Computed values

Within HSE, a gallium substitutional on magnesium paired with a magnesium monovacancy in MgO (charge +2, spin 3/2, about C2v symmetry, nucleus: Mg with 6 O at 2.03 to 2.20 Å, 4.78 Å from the atom with the most spin, mean of 2 alike) is found to have a ²⁵Mg NQCC of 3.60 MHz, a η_EFG of 0.08, a local spin population from Voronoi analysis of 0.005 electrons, an integrated s spin density inside the atomic PAW sphere of -0.002 electrons, a p-projected spin magnetization within the atom's PAW sphere of 0.001 electrons and a N_d↑ − N_d↓ in the atom's PAW sphere of 0.002 electrons.